DFT results

formula, space group, theory, remark, formation energy referenced to the Immm phases of Ca2CuO3 and Ca2CdO3 [meV atom⁻¹]
Ca4CdCuO6, C2/m, MACE-MPA-0 (machine-learned potential), doubtful: the cell and its end members may not have kept one structure, 5.156